Crystal  Case  Functional  Remark  Free energy of activation ΔG_act (25 °C, max. rise from reactants or any prior minimum) [kJ mol⁻¹]  log10 k (Eyring, per bond, k in s⁻¹, 25 °C, 1 M etchant)
attack of OH⁻ on Si(OH)3-OSi(CH3)3 (a cluster representing a silylated oxide or low-κ dielectric film) that breaks the Si–O bond in water  3 further explicit waters, etchant at 1 mol/L, associative path  LC-ωPBE-D3(BJ)/SMD//B3LYP-D4  this method missed its lab check  55.2  3.1